Computed values

With PBEsol, we obtain for Y2OS2 (space group Ibam) a v<sub>t</sub> (polycrystal) of 3.100 km/s and an elastic-constant Debye temperature T<sub>D</sub> of 387.9 K.
Calculations on GaAlB<sub>2</sub>As<sub>2</sub>P<sub>2</sub> (space group Pm) with LDA yield a v<sub>t</sub> (polycrystal) of 4.164 km/s and an elastic-constant Debye temperature T<sub>D</sub> of 538.8 K.
Calculations on HgPb<sub>2</sub>Cl<sub>4</sub> (space group C2/m) with PBEsol yield a v<sub>t</sub> (polycrystal) of 0.925 km/s and an elastic-constant Debye temperature T<sub>D</sub> of 94.57 K.
Calculations on Ba<sub>3</sub>SrPt<sub>2</sub>I<sub>2</sub> (space group Pm) with PET-MAD-S 1.6 (machine-learned potential) yield a v<sub>t</sub> (polycrystal) of 1.361 km/s and an elastic-constant Debye temperature T<sub>D</sub> of 137.7 K.
Calculations on Hg<sub>4</sub>Zn<sub>4</sub>Se<sub>3</sub>S<sub>5</sub> (space group P1) with Stillinger-Weber (force field) yield a v<sub>t</sub> (polycrystal) of 2.035 km/s and an elastic-constant Debye temperature T<sub>D</sub> of 237.2 K.
With PBEsol, we obtain for BeCdZnS<sub>3</sub> (space group Cm) a v<sub>t</sub> (polycrystal) of 2.851 km/s and an elastic-constant Debye temperature T<sub>D</sub> of 356.5 K.
Calculations on ordered In<sub>0.4</sub>Al<sub>0.6</sub>As (space group R3m) with PBEsol yield a v<sub>t</sub> (polycrystal) of 2.703 km/s and an elastic-constant Debye temperature T<sub>D</sub> of 307.2 K.
With PET-OMat-S (machine-learned potential), we obtain for CsRbMg<sub>3</sub>SiAs<sub>4</sub> (space group P2) a v<sub>t</sub> (polycrystal) of 2.002 km/s and an elastic-constant Debye temperature T<sub>D</sub> of 215.3 K.
With PET-MAD-S 1.6 (machine-learned potential), we obtain for Zn<sub>2</sub>Sn<sub>2</sub>BiP<sub>2</sub>As (space group C2) a v<sub>t</sub> (polycrystal) of 2.296 km/s and an elastic-constant Debye temperature T<sub>D</sub> of 257.3 K.
With HSEsol, we obtain for ZrRhNiCu (space group Pmmm) a v<sub>t</sub> (polycrystal) of 3.067 km/s and an elastic-constant Debye temperature T<sub>D</sub> of 427.4 K.
Calculations on CrPdFe<sub>3</sub>Ni (space group R3m) with PET-OMat-S (machine-learned potential) yield a v<sub>t</sub> (polycrystal) of 3.109 km/s and an elastic-constant Debye temperature T<sub>D</sub> of 443.0 K.
Calculations on ordered Pd<sub>4</sub>Te<sub>0.5</sub>S<sub>0.5</sub> (space group P-4) with PET-MAD-S 1.6 (machine-learned potential) yield a v<sub>t</sub> (polycrystal) of 1.871 km/s and an elastic-constant Debye temperature T<sub>D</sub> of 248.9 K.